Relaxed structures from a DFT study of Al on Ga's site at the Ga core of the 90° Shockley partial in GaAs (F-43m)

They can include metastable forms and reference structures, such as a clean host or a free molecule. Learned potentials proposed many of the starting structures, and made any amorphous part.

The defect in the dipole's cell (AlAs288Ga287, charge -2), relaxed in r2SCAN:
576
Lattice="19.6274 -19.6999 0.0151 21.968 19.6999 -0.0305 0 0 16.0337" pbc="T T T"
As 20.441 -16.827 0.032
Ga 22.728 -15.997 0.025
As 15.682 -13.534 0.023
As 22.629 -13.539 0.017
Ga 18.002 -12.713 0.022
Ga 24.91 -12.678 0.006
As 10.982 -10.256 0.027
As 17.97 -10.251 0.016
As 24.881 -10.235 0.002
Ga 13.313 -9.418 0.006
Ga 20.289 -9.434 0.011
As 20.323 -6.975 0.01
Ga 22.642 -6.151 0.003
Ga 29.511 -6.196 0.007
Ga 8.595 -6.118 0.024
Ga 15.7 -6.139 0.007
As 8.504 -3.661 0.026
As 15.827 -3.682 0.002
As 22.764 -3.692 -0.001
As 29.568 -3.743 -0.005
Ga 3.815 -2.872 0.03
Ga 18.186 -2.866 0.005
As 18.528 -0.421 0.006
As 38.248 -0.435 -0.011
Ga 20.85 0.424 -0.006
As 35.454 2.818 0.017
As 21.144 2.873 -0.001
As 14.363 3.002 -0.008
Ga 30.606 3.607 0.046
Ga 23.481 3.704 -0.006
Ga 37.761 3.704 0.007
Ga 16.644 3.759 -0.001
As 30.607 6.098 0.015
As 16.711 6.194 -0.001
As 23.586 6.16 -0.001
Ga 19.006 6.999 -0.002
Ga 25.92 6.967 0.001
Ga 32.945 6.95 0.002
As 19.021 9.445 0.001
As 25.95 9.431 0.002
Ga 14.432 10.211 0.012
Ga 21.322 10.264 -0.001
Ga 28.276 10.253 0.008
As 14.407 12.645 0.042
As 21.281 12.716 0
As 28.247 12.719 -0.001
Ga 16.689 13.476 -0.009
Ga 23.585 13.538 -0.002
As 23.48 15.992 -0.002
Ga 18.855 16.799 -0.006
As 3.475 -0.419 0.104
Ga 1.143 0.415 0.06
Ga 7.913 0.395 0.068
Ga 31.885 -3.018 0.16
Ga 13.886 0.621 0.275
As 32.454 -0.631 0.643
Ga 11.645 0.614 1.314
As 34.708 -0.61 1.784
As 12.236 -3.567 1.865
As 28.769 -0.471 1.912
Ga 24.343 0.42 1.942
As 10.972 2.934 1.899
Ga 8.706 7.012 1.948
As 16.987 -16.82 2.034
Ga 19.288 -15.99 2.034
As 19.172 -13.535 2.024
As 26.048 -13.508 1.994
Ga 14.471 -12.75 2.027
Ga 21.477 -12.717 2.018
As 14.466 -10.264 2.018
As 21.44 -10.261 2.013
As 28.306 -10.258 1.989
Ga 30.616 -9.504 1.997
Ga 9.819 -9.393 2.035
Ga 16.8 -9.435 2.022
Ga 23.742 -9.432 2.009
As 30.604 -7.08 2.001
As 16.838 -6.965 2.025
As 23.769 -6.98 2.005
As 9.829 -6.9 2.023
Ga 19.175 -6.152 2.015
Ga 26.076 -6.169 1.997
Ga 12.177 -6.049 1.95
As 5.028 -3.676 2.042
As 19.305 -3.691 2.019
As 26.169 -3.714 1.991
Ga 35.109 -3.027 2.009
Ga 21.644 -2.857 2.002
Ga 28.479 -2.928 1.998
Ga 14.679 -2.809 1.984
As 21.976 -0.409 1.989
Ga 17.496 0.416 2.034
Ga 39.284 0.424 2.01
As 4.243 2.869 2.015
As 17.718 2.875 2.005
As 24.646 2.869 1.986
Ga 34.156 3.559 2.011
Ga 20.023 3.704 2.006
Ga 27.028 3.651 1.996
Ga 6.496 3.752 1.97
Ga 13.215 3.823 1.97
As 27.096 6.127 1.998
As 34.104 6.067 2.002
As 13.274 6.24 1.999
As 20.129 6.161 2.005
Ga 29.444 6.936 2.029
Ga 15.577 6.991 2.007
Ga 22.441 6.985 2.005
As 15.581 9.424 2.017
As 22.473 9.443 2.007
As 29.465 9.426 2.012
Ga 17.87 10.25 2.009
Ga 24.79 10.265 2.007
As 17.827 12.695 2.013
As 24.762 12.726 2.007
Ga 20.114 13.525 2.006
Ga 27.08 13.562 2.009
As 20.004 15.976 2.003
Ga 22.284 16.813 1.999
As 21.972 19.271 2.01
Ga 32.894 -6.31 2.089
Ga 7.345 -2.796 2.074
As 15.208 -0.398 2.064
Ga 4.66 0.42 2.09
As 31.708 2.769 2.097
As 32.865 -3.89 2.18
As 7.043 -0.341 2.218
Ga 31.035 0.381 2.33
As 11.765 -0.369 3.639
Al 11.175 -2.746 3.92
As 38.086 -0.431 3.949
Ga 27.698 0.363 3.939
Ga 9.862 3.8 3.93
As 9.849 6.23 3.943
As 20.441 -16.828 4.038
Ga 22.731 -16 4.035
As 15.676 -13.549 4.028
As 22.619 -13.548 4.023
Ga 17.996 -12.724 4.026
Ga 24.91 -12.723 4.013
As 10.983 -10.264 4.032
As 17.969 -10.263 4.021
As 24.865 -10.277 4.011
Ga 27.16 -9.473 3.998
Ga 13.305 -9.39 4.013
Ga 20.287 -9.443 4.016
As 20.324 -6.985 4.013
As 27.157 -7.041 4.002
As 13.322 -6.9 3.99
Ga 29.466 -6.317 4.003
Ga 22.638 -6.154 4.007
Ga 15.678 -6.109 4.026
Ga 8.673 -6.01 4.035
As 29.468 -3.905 3.99
As 36.22 -3.755 4.05
As 22.76 -3.699 4.001
As 15.775 -3.642 4.034
As 8.699 -3.498 4.042
Ga 3.783 -2.881 4.034
Ga 25.078 -2.874 3.996
Ga 18.158 -2.848 4.019
As 3.443 -0.426 4.037
As 25.367 -0.425 3.983
Ga 1.118 0.413 4.03
Ga 20.868 0.42 4.022
Ga 35.698 0.401 3.958
As 28.164 2.809 4.02
As 14.289 2.875 3.959
As 21.16 2.872 4.004
As 35.414 2.85 4.009
As 7.579 2.995 3.998
Ga 16.584 3.69 4.003
Ga 23.499 3.695 3.999
Ga 37.749 3.688 3.997
As 16.683 6.146 4.011
As 23.602 6.159 4.002
Ga 32.944 6.939 4.014
Ga 12.14 7.018 4.001
Ga 18.982 6.972 4.01
Ga 25.938 6.975 4.003
As 12.13 9.441 4.003
As 19.006 9.426 4.014
As 25.974 9.448 4.005
Ga 14.438 10.201 4.03
Ga 21.307 10.254 4.011
Ga 28.306 10.29 4.013
As 21.266 12.708 4.013
As 28.308 12.777 4.007
Ga 16.679 13.499 4.024
Ga 23.569 13.53 4.008
As 23.454 15.984 4.006
Ga 18.841 16.816 4.001
As 18.518 -0.404 4.076
Ga 14.057 0.403 4.05
Ga 30.584 3.606 4.104
As 30.6 6.094 4.057
As 14.415 12.624 4.064
Ga 31.695 -3.03 4.164
Ga 8.082 0.607 4.301
As 31.221 -0.629 4.561
Ga 10.32 0.6 5.334
As 28.911 -0.62 5.816
As 10.948 2.924 5.911
As 16.953 -16.829 6.041
Ga 19.264 -16.006 6.038
As 19.158 -13.547 6.034
As 26.045 -13.509 6.03
Ga 14.508 -12.707 6.033
Ga 21.465 -12.728 6.029
As 21.428 -10.271 6.023
As 28.306 -10.266 6
As 14.485 -10.236 6.015
Ga 30.608 -9.483 6.021
Ga 9.82 -9.401 6.038
Ga 16.814 -9.426 6.023
Ga 23.729 -9.445 6.012
As 30.591 -7.062 6.029
As 16.851 -6.965 6.015
As 23.75 -6.994 6.012
As 9.829 -6.907 6.037
Ga 19.184 -6.153 6.016
Ga 26.056 -6.194 6.007
Ga 12.174 -6.053 6.016
As 5.002 -3.706 6.027
As 19.312 -3.698 6.01
As 26.131 -3.747 6.006
As 12.226 -3.565 6.007
Ga 28.444 -3.022 5.995
Ga 21.649 -2.866 6.008
Ga 35.051 -2.927 6.045
Ga 7.305 -2.816 6.026
As 34.803 -0.467 6.022
As 21.978 -0.42 6.014
Ga 24.301 0.424 6.003
Ga 39.21 0.409 5.996
As 4.237 2.872 6.026
As 17.698 2.868 6.013
As 24.631 2.872 6.009
Ga 13.237 3.719 5.973
Ga 20.018 3.688 6.005
Ga 27.001 3.674 6.007
Ga 34.232 3.685 6.049
Ga 6.5 3.752 6.027
As 20.126 6.149 6.01
As 27.087 6.143 6.014
As 13.26 6.167 5.991
As 34.158 6.152 6.019
Ga 8.709 6.999 5.964
Ga 15.557 6.97 6.017
Ga 22.441 6.972 6.006
Ga 29.434 6.954 6.047
As 15.571 9.412 6.036
As 22.471 9.432 6.01
As 29.461 9.437 6.024
Ga 17.861 10.247 6.019
Ga 24.788 10.25 6.009
As 17.82 12.695 6.03
As 24.752 12.71 6.007
Ga 20.105 13.538 6.014
Ga 27.068 13.539 6.005
As 19.994 15.994 6.015
Ga 22.278 16.826 6.009
As 21.956 19.283 6
Ga 32.884 -6.276 6.071
As 32.84 -3.855 6.124
Ga 14.637 -2.781 6.061
As 6.758 -0.405 6.102
Ga 4.478 0.409 6.068
Ga 17.322 0.422 6.073
As 31.918 2.814 6.089
As 14.928 -0.329 6.201
Ga 32.548 0.414 6.295
As 10.204 -0.39 7.643
Ga 10.818 -2.779 7.921
Ga 27.879 0.365 7.905
Ga 9.876 3.772 7.93
As 20.43 -16.832 8.043
Ga 22.719 -16.006 8.039
As 15.678 -13.539 8.042
As 22.618 -13.55 8.032
Ga 17.995 -12.717 8.041
Ga 24.898 -12.694 8.022
As 10.982 -10.26 8.046
As 17.966 -10.254 8.033
As 24.862 -10.256 8.019
Ga 27.162 -9.465 8.004
Ga 13.313 -9.42 8.023
Ga 20.285 -9.438 8.029
As 20.318 -6.979 8.026
As 27.159 -7.033 8.013
As 13.353 -6.945 7.998
Ga 29.455 -6.265 8.032
Ga 22.634 -6.156 8.02
Ga 8.596 -6.12 8.042
Ga 15.701 -6.14 8.023
As 29.501 -3.853 8.021
As 8.506 -3.663 8.043
As 15.828 -3.683 8.016
As 22.753 -3.698 8.017
Ga 3.81 -2.87 8.043
Ga 18.188 -2.868 8.019
Ga 25.072 -2.863 8.008
As 18.529 -0.423 8.018
As 25.462 -0.426 7.959
As 38.155 -0.428 8.029
Ga 20.852 0.42 8.002
As 28.196 2.821 7.986
As 35.434 2.821 8.039
As 7.634 2.876 8.007
As 21.147 2.869 8.013
As 14.364 3.003 8.01
Ga 23.484 3.698 8.011
Ga 37.738 3.695 8.027
Ga 16.645 3.756 8.018
As 30.613 6.072 8.038
As 9.844 6.205 7.963
As 16.712 6.192 8.021
As 23.589 6.156 8.015
Ga 32.943 6.944 8.029
Ga 12.141 6.987 7.992
Ga 19.006 6.999 8.014
Ga 25.923 6.964 8.018
As 12.132 9.416 7.999
As 19.021 9.446 8.02
As 25.951 9.428 8.018
Ga 14.424 10.23 8.037
Ga 21.321 10.267 8.013
Ga 28.278 10.25 8.03
As 21.278 12.721 8.014
As 28.249 12.717 8.018
Ga 16.661 13.522 8.028
Ga 23.581 13.541 8.012
As 23.475 15.995 8.008
Ga 18.823 16.818 8.019
As 36.188 -3.734 8.057
Ga 31.761 -2.98 8.124
As 31.355 -0.617 8.07
As 3.458 -0.419 8.107
Ga 35.793 0.346 8.128
Ga 1.116 0.409 8.055
Ga 7.915 0.395 8.083
Ga 30.612 3.567 8.073
As 14.388 12.668 8.071
Ga 13.888 0.621 8.29
Ga 11.646 0.611 9.325
As 12.239 -3.569 9.877
As 10.973 2.933 9.917
As 16.98 -16.825 10.05
Ga 19.278 -15.994 10.048
As 19.17 -13.539 10.041
As 26.049 -13.509 10.01
Ga 14.472 -12.747 10.047
Ga 21.473 -12.721 10.035
As 14.467 -10.262 10.035
As 21.435 -10.266 10.03
As 28.309 -10.257 10.004
Ga 30.621 -9.498 10.018
Ga 16.8 -9.434 10.039
Ga 23.735 -9.439 10.027
As 30.608 -7.078 10.018
As 16.837 -6.965 10.042
As 23.757 -6.989 10.025
As 9.828 -6.902 10.041
Ga 19.173 -6.153 10.033
Ga 26.061 -6.18 10.016
Ga 12.177 -6.052 9.967
As 19.299 -3.693 10.037
As 26.148 -3.73 10.011
Ga 21.637 -2.86 10.02
Ga 28.451 -2.928 10.001
Ga 14.682 -2.809 10
As 28.766 -0.485 9.994
As 21.948 -0.412 10.013
As 34.524 -0.444 10.047
Ga 17.497 0.413 10.049
Ga 24.302 0.417 9.96
Ga 39.287 0.415 10.015
As 4.241 2.868 10.027
As 17.719 2.871 10.021
As 24.642 2.865 10.006
Ga 20.024 3.7 10.02
Ga 27.028 3.65 10.008
Ga 6.495 3.751 9.985
Ga 13.216 3.824 9.988
As 27.096 6.126 10.016
As 34.11 6.068 10.027
As 13.273 6.242 10.017
As 20.13 6.157 10.019
Ga 29.45 6.92 10.047
Ga 8.707 7.013 9.965
Ga 15.575 6.997 10.024
Ga 22.441 6.985 10.018
As 15.578 9.432 10.034
As 22.474 9.444 10.019
As 29.468 9.416 10.031
Ga 17.867 10.258 10.023
Ga 24.79 10.267 10.02
As 17.824 12.703 10.023
As 24.762 12.729 10.019
Ga 20.111 13.533 10.018
Ga 27.08 13.565 10.024
As 20.002 15.981 10.012
Ga 22.281 16.814 10.01
As 21.977 19.271 10.016
Ga 9.819 -9.396 10.053
Ga 32.871 -6.2 10.091
As 5.027 -3.674 10.054
Ga 7.347 -2.794 10.09
Ga 35.086 -2.81 10.061
As 15.208 -0.399 10.08
Ga 4.656 0.42 10.095
As 31.754 2.731 10.116
Ga 34.18 3.559 10.051
As 32.848 -3.764 10.151
As 7.039 -0.34 10.229
Ga 31.186 0.301 10.285
As 11.755 -0.361 11.655
Ga 11.191 -2.75 11.937
Ga 27.62 0.378 11.92
Ga 35.862 0.369 11.872
Ga 9.861 3.803 11.947
Ga 22.731 -16 12.05
As 15.688 -13.539 12.045
As 22.621 -13.548 12.039
Ga 18.003 -12.717 12.043
Ga 24.911 -12.724 12.029
As 17.973 -10.257 12.039
As 24.866 -10.278 12.027
Ga 27.161 -9.476 12.013
Ga 13.303 -9.392 12.03
Ga 20.289 -9.441 12.035
As 20.322 -6.984 12.033
As 27.157 -7.045 12.018
As 13.321 -6.901 12.008
Ga 29.467 -6.324 12.016
Ga 22.635 -6.155 12.027
Ga 15.677 -6.11 12.044
As 29.46 -3.917 11.992
As 22.751 -3.702 12.023
As 36.229 -3.739 12.029
Ga 3.786 -2.881 12.047
Ga 25.067 -2.882 12.012
Ga 18.155 -2.849 12.038
As 3.454 -0.425 12.048
As 25.317 -0.429 12.005
As 38.209 -0.424 12.023
Ga 1.135 0.416 12.032
Ga 20.854 0.422 12.045
As 28.157 2.804 12.034
As 35.453 2.83 12.038
As 14.288 2.871 11.975
As 21.156 2.873 12.022
As 7.578 2.996 12.015
Ga 16.583 3.688 12.019
Ga 23.493 3.699 12.01
Ga 37.754 3.7 12.018
As 16.683 6.144 12.024
As 9.851 6.234 11.961
As 23.6 6.163 12.017
Ga 32.945 6.934 12.03
Ga 12.142 7.022 12.02
Ga 18.983 6.968 12.021
Ga 25.934 6.981 12.014
As 12.133 9.447 12.023
As 19.009 9.421 12.021
As 25.973 9.453 12.019
Ga 14.434 10.233 12.036
Ga 21.309 10.253 12.023
Ga 28.306 10.292 12.025
As 21.27 12.707 12.021
As 28.308 12.779 12.021
Ga 16.68 13.519 12.028
Ga 23.572 13.53 12.021
As 23.458 15.984 12.016
Ga 18.858 16.82 12.021
As 20.441 -16.828 12.051
As 10.981 -10.268 12.051
Ga 8.673 -6.005 12.051
As 15.773 -3.643 12.052
As 8.7 -3.496 12.056
As 18.509 -0.405 12.098
Ga 14.054 0.397 12.067
Ga 30.598 3.558 12.107
As 30.607 6.064 12.075
As 14.408 12.665 12.051
Ga 31.677 -3.032 12.185
Ga 8.076 0.607 12.316
As 31.203 -0.635 12.693
Ga 10.313 0.6 13.354
As 28.894 -0.615 13.753
As 34.872 -0.454 13.943
As 10.945 2.924 13.928
As 26.048 -13.505 14.047
Ga 14.51 -12.707 14.045
Ga 21.473 -12.722 14.046
As 21.435 -10.266 14.041
As 28.312 -10.257 14.017
As 14.484 -10.236 14.032
Ga 30.614 -9.473 14.042
Ga 16.814 -9.425 14.04
Ga 23.736 -9.44 14.03
As 16.85 -6.965 14.034
As 23.758 -6.991 14.031
As 30.609 -7.047 14.043
Ga 19.183 -6.153 14.035
Ga 26.066 -6.195 14.023
Ga 12.173 -6.054 14.032
As 5.002 -3.704 14.042
As 19.309 -3.697 14.03
As 26.14 -3.749 14.02
As 12.226 -3.565 14.028
Ga 28.447 -3.014 13.98
Ga 21.645 -2.865 14.029
Ga 35.097 -2.918 14.027
Ga 7.307 -2.815 14.04
As 21.965 -0.417 14.04
Ga 24.281 0.435 14.019
Ga 39.325 0.424 14.012
As 4.237 2.874 14.043
As 17.697 2.868 14.03
As 24.624 2.879 14.023
Ga 13.236 3.717 13.989
Ga 20.016 3.69 14.023
Ga 26.991 3.689 14.005
Ga 34.261 3.674 14.048
Ga 6.501 3.754 14.044
As 34.16 6.144 14.036
As 13.261 6.165 14.007
As 20.124 6.151 14.026
As 27.082 6.153 14.026
Ga 8.712 7.006 13.982
Ga 15.556 6.973 14.026
Ga 22.439 6.975 14.022
Ga 29.432 6.955 14.047
As 15.572 9.416 14.036
As 22.47 9.433 14.026
As 29.46 9.439 14.036
Ga 17.867 10.236 14.025
Ga 24.787 10.252 14.024
As 17.834 12.68 14.02
As 24.752 12.712 14.023
Ga 20.117 13.528 14.028
Ga 27.067 13.541 14.019
As 20.017 15.981 14.024
Ga 22.296 16.82 14.027
As 22.031 19.284 14.031
As 16.974 -16.823 14.059
Ga 19.278 -15.997 14.058
As 19.168 -13.539 14.051
Ga 9.819 -9.398 14.052
As 9.827 -6.905 14.053
Ga 32.905 -6.269 14.083
As 32.878 -3.841 14.13
Ga 14.637 -2.78 14.08
As 6.757 -0.404 14.121
Ga 4.477 0.41 14.087
Ga 17.318 0.423 14.095
As 31.932 2.801 14.136
As 14.926 -0.329 14.22
Ga 32.614 0.411 14.389
As 10.204 -0.388 15.664
Ga 10.816 -2.777 15.937
As 25.493 -0.421 15.947
Ga 27.893 0.406 15.879
Ga 35.939 0.373 15.945
Ga 9.875 3.773 15.947
Ga 27.186 -9.433 16.021
As 27.204 -6.987 16.029
As 13.352 -6.944 16.015
As 36.231 -3.786 16.023
Ga 25.088 -2.863 16.018
As 28.194 2.848 15.986
As 7.633 2.877 16.024
As 9.843 6.206 15.98
Ga 12.141 6.985 16.008
As 12.135 9.414 16.016
